Calculated properties

According to LDA on r2SCAN+rVV10 geometries, a free-standing (100) slab of tetragonal (P42/nmc) ZrO2 with 8 cation layers (-1.5% biaxially strained bare slab, indexed to a 3.6 × 3.6 × 5.2 Å cell) (remark: not checked against measurements; the film left that phase as it relaxed, and what it became depends on the search) has a (E_slab − N·E_bulk)/(2A), with E_bulk at the same strain as the slab of 1.492 J m⁻², an energy relative to the unstrained bulk monoclinic (P21/c) phase of 464.7 meV per cation and an absolute electrostatic potential energy difference between the vacuum regions on either side of the slab of 0.00 eV.
At the r2SCAN on r2SCAN+rVV10 geometries level, an unsupported 3-cation-layer HfO2 (-101) slab cleaved from the monoclinic P21/c phase (unpassivated) (remark: not checked against measurements; the film left that phase as it relaxed, and what it became depends on the search) shows a slab energy in excess of the bulk crystal divided by the total area of both surfaces of 1.436 J m⁻², an excess energy over the monoclinic bulk crystal (space group P21/c) of 1036.6 meV per cation and an absolute electrostatic potential energy difference between the vacuum regions on either side of the slab of 0.00 eV.
According to PBEsol on r2SCAN+rVV10 geometries, a free-standing (011) film of 8 cation layers cut from polar orthorhombic (Pca21) Hf0.5Zr0.5O2 (polar axis c, Hf and Zr in alternate planes, with 3 H2O taken up on each face per 37 Å² cell) (remark: not checked against measurements; includes the effect of the field from its faces' net charge) has a surface excess energy per unit area relative to the parent crystal and gaseous H2O at 0 K, averaged over both sides of -0.074 J m⁻² and a total energy referenced to the bulk monoclinic (P21/c) crystal and isolated H2O molecules at T = 0 K of 33.6 meV per cation.